bixbyite In2O3 (Ia-3), vacancy of In, charge +2, spin 3/2, on the In site with 6 O at a mean 2.19 Å, about C2 symmetry, nucleus: O with 3 In at 2.17 to 2.27 Å, with the most spin, mean of 2 alike by PBEsol on HSE06 geometries (remark: a lower, rearranged state exists; the state is in doubt; the ground state is unsure; not a gapped ground state in this method) => isotropic ¹⁷O HFCC -6.63 MHz, electron–nuclear dipolar coupling constant T for ¹⁷O (A∥ = A_iso + 2T) -27.1 MHz, ¹⁷O quadrupolar coupling constant CQ -7.11 MHz, Voronoi spin population of the atom 0.573 electrons
monoclinic HfO2 (P2_1/c), nitrogen replacing oxygen (N_O), charge +2, spin 1/2, on the O site with 3 Hf at a mean 2.08 Å, about C1 symmetry, nucleus: O with 3 Hf at 2.05 to 2.11 Å, 2.71 Å from the atom with the most spin by PBEsol on HSE06 geometries => isotropic ¹⁷O HFCC -7.91 MHz, electron–nuclear dipolar coupling constant T for ¹⁷O (A∥ = A_iso + 2T) -6.43 MHz, ¹⁷O quadrupolar coupling constant CQ -0.71 MHz, Voronoi spin population of the atom 0.040 electrons
wurtzite ZnO (P6_3mc), defect pair of nitrogen replacing oxygen and a zinc monovacancy (N_O–V_Zn), charge 0, spin 1/2, about C1 symmetry, nucleus: O with 4 Zn at 1.96 to 2.02 Å, 3.0 Å from the atom with the most spin by r²SCAN on HSE06 geometries (remark: this charge is never the stable one; in a test radical the isotropic part was over 25% off the all-electron value) => isotropic ¹⁷O HFCC -14.6 MHz, electron–nuclear dipolar coupling constant T for ¹⁷O (A∥ = A_iso + 2T) -3.47 MHz
rutile GeO2 (P4_2/mnm), germanium monovacancy (V_Ge), charge 0, spin 1, about Cs symmetry, nucleus: O with 3 Ge at 1.83 to 1.90 Å, 4.49 Å from the atom with the most spin, mean of 2 alike by PBEsol on HSE06 geometries (remark: a lower, rearranged state exists; the state is in doubt; the ground state is unsure) => isotropic ¹⁷O HFCC -4.18 MHz, electron–nuclear dipolar coupling constant T for ¹⁷O (A∥ = A_iso + 2T) -1.17 MHz, ¹⁷O quadrupolar coupling constant CQ 7.37 MHz, Voronoi spin population of the atom 0.013 electrons
rutile TiO2, copper replacing titanium (Cu_Ti), charge -1, spin 1, about D2h symmetry, nucleus: O with 2 Ti at 1.91 to 1.92 Å and 1 Cu at 1.99 Å, 1.99 Å from the atom with the most spin, mean of 2 alike by DD-PBE0 on HSE06 geometries => isotropic ¹⁷O HFCC -30.7 MHz, electron–nuclear dipolar coupling constant T for ¹⁷O (A∥ = A_iso + 2T) -9.39 MHz, ¹⁷O quadrupolar coupling constant CQ -4.04 MHz, Voronoi spin population of the atom 0.114 electrons
HfZrO4 (Pc), interstitial H, polar orthorhombic phase, Hf and Zr in alternate (001) planes, charge 0, spin 1/2, about C1 symmetry, nucleus: O with 2 Hf at 2.12 to 2.27 Å and 2 Zr at 2.14 to 2.22 Å, 2.22 Å from the atom with the most spin by PBEsol on HSE06 geometries (remark: this charge is never the stable one) => isotropic ¹⁷O HFCC -8.12 MHz, electron–nuclear dipolar coupling constant T for ¹⁷O (A∥ = A_iso + 2T) -5.80 MHz, Voronoi spin population of the atom 0.053 electrons
alpha-Al2O3, copper replacing aluminum (Cu_Al), charge -1, spin 1/2, about C1 symmetry, nucleus: O with 4 Al at 1.84 to 2.01 Å, 4.18 Å from the atom with the most spin by HSE => isotropic ¹⁷O HFCC -2.37 MHz, electron–nuclear dipolar coupling constant T for ¹⁷O (A∥ = A_iso + 2T) -0.67 MHz, ¹⁷O quadrupolar coupling constant CQ 2.33 MHz, quadrupole asymmetry parameter 0.62, Voronoi spin population of the atom 0.003 electrons, p-projected spin magnetization within the atom's PAW sphere 0.003 electrons
alpha-quartz SiO2 (P3221), Ge on Si's site next to interstitial O, charge +1, spin 1/2, about C1 symmetry, nucleus: O with 1 Si at 1.64 Å and 1 Ge at 1.70 Å, 2.63 Å from the atom with the most spin by r²SCAN on HSE06 geometries (remark: in a test radical the isotropic part was over 25% off the all-electron value) => isotropic ¹⁷O HFCC -9.38 MHz, electron–nuclear dipolar coupling constant T for ¹⁷O (A∥ = A_iso + 2T) -6.44 MHz